thermal ALD of Ru on Ru(0001) from Ru(Me-amd)2(CO)2, then CH3CH2I, then H2 (doses: 10 Pa for 2 s then 100 Pa for 10 s then 100 Pa for 10 s, with 5 s purges, Me-amd: N,N'-dimethylacetamidinate) was studied in a mean-field microkinetic model on r2SCAN+rVV10//rev-vdW-DF2 (worse than guessing on published processes) (remark: this model missed its lab check; the model has no sink for the precursor's carbon, so any that stays limits growth; self-limited growth), where its net growth per cycle (GPC) of Ru at 300 °C equals 2.4 atoms/nm² and its net growth per cycle (GPC) of Ru at 400 °C equals 2.5 atoms/nm².

the [RuCl2(CO)3]2/SiH3Cl thermal ALD process for RuSi on Ru/Si-terminated RuSi(110) (CsCl structure) (doses: 10 Pa for 2 s then 100 Pa for 10 s, with 5 s purges) was studied in a mean-field microkinetic model on optB88-vdW//rev-vdW-DF2 (worse than guessing on published processes) (remark: this model missed its lab check; growth from the precursor alone may be false; the model has no sink for the precursor's carbon, so any that stays limits growth; some by-products' volatility is assumed; self-limited growth, off the film's composition, with solid SiC favoured), where its net growth per cycle (GPC) of Ru at 100 °C equals 1.1 atoms/nm² and its net growth per cycle (GPC) of Si at 100 °C equals 1.6 atoms/nm².